## fluorine interstitial in a-InGaZnO<sub>4</sub>, site mean
DD-PBE0 results
remark: a learned potential made the glass; not checked against measurements; a lower hop is often missed; one hop doesn't show how mobile it is
minimum E<sub>a</sub> for a single F hop (q = -1): 1.09 eV

## Cl_i defect in amorphous Ga-Zn oxide, cation ratio Ga:Zn = 2:1, site mean
HSE06 (relaxed in HSE06) results
remark: a learned potential made the glass; not checked against measurements; a lower hop is often missed; one hop doesn't show how mobile it is
minimum E<sub>a</sub> for a single Cl hop (q = -1): 1.30 eV

## Cl at an interstitial site in amorphous In-Ga-Zn oxide (In:Ga:Zn = 4:1:1 at. ratio), site mean
HISS results
remark: a learned potential made the glass; not checked against measurements; a lower hop is often missed; one hop doesn't show how mobile it is
minimum E<sub>a</sub> for a single Cl hop (q = -1): 1.71 eV

## H_i defect in amorphous In-Sc oxide, cation ratio In:Sc = 5:1, site mean
DD-PBE0 results
remark: a learned potential made the glass; not checked against measurements; in r2SCAN it would probably ionise first at some sites
smallest activation energy for an elementary H jump between metal cations, charge state -1: 0.79 eV

## H at an interstitial site in amorphous Ga-Sn-Zn oxide (Ga:Sn:Zn = 1:2:4 at. ratio), site mean
DD-PBE0 results
remark: a learned potential made the glass; not checked against measurements
E<sub>a</sub>,min (single proton hop to another O, q = +1): 0.75 eV
smallest activation energy for an elementary H jump between metal cations, charge state -1: 0.86 eV

## interstitial F in amorphous In-Ga-Zn oxide (In:Ga:Zn = 5:1:6), mean over sites
HISS results
remark: a learned potential made the glass; not checked against measurements; a lower hop is often missed; one hop doesn't show how mobile it is
minimum E<sub>a</sub> for a single F hop (q = -1): 0.99 eV

## Cl_O defect in a-In-Ga-Zn-O with a cation ratio of In:Ga:Zn = 5:1:3, site mean
HSE results
remark: a learned potential made the glass; not checked against measurements; a lower hop is often missed; one hop doesn't show how mobile it is
minimum E<sub>a</sub> for a single Cl hop (q = +1): 1.26 eV

## H at an interstitial site in amorphous In-Mg-Zn oxide (In:Mg:Zn = 3:1:2 at. ratio), site mean
HISS results
remark: a learned potential made the glass; not checked against measurements
E<sub>a</sub>,min (single proton hop to another O, q = +1): 0.56 eV